Compound & Symmetry & Method & Vibrational frequency with the highest IR intensity [cm-1] & Intensity of the strongest IR band [km/mol] & IR intensity summed over all modes [km/mol] & Largest ω$_{LO}$ among the polar modes [cm-1] \\
\hline
triclinic Gd$_{4}$Zr$_{3}$O$_{12}$ & P$\bar{1}$ & r2SCAN and HSE06 & 257 & 2120 & 19887 & 720 \\
rhombohedral Mg$_{2}$AlSbO$_{6}$ & R3 & r2SCAN meta-GGA & 460 & 1762 & 7247 & 793 \\